First-principles data

With HSE06+SOC, we obtain for hole carriers in SrCa2BN3 (P4/mmm) a 600 K Seebeck coefficient when doped to 1e+18 carriers per cubic centimeter of 637 uV/K, a 600 K Seebeck coefficient when doped to 1e+19 carriers per cubic centimeter of 440 uV/K, a 600 K Seebeck coefficient when doped to 1e+20 carriers per cubic centimeter of 247 uV/K and a 600 K Seebeck coefficient when doped to 1e+21 carriers per cubic centimeter of 77 uV/K. Calculations on n-type conduction in potassium tetrahydrogallate (KGaH4) (Pnma) with HSE06+SOC yield a 600 K Seebeck coefficient when doped to 1e+18 carriers per cubic centimeter of -724 uV/K, a 600 K Seebeck coefficient when doped to 1e+19 carriers per cubic centimeter of -525 uV/K, a 600 K Seebeck coefficient when doped to 1e+20 carriers per cubic centimeter of -328 uV/K and a 600 K Seebeck coefficient when doped to 1e+21 carriers per cubic centimeter of -138 uV/K.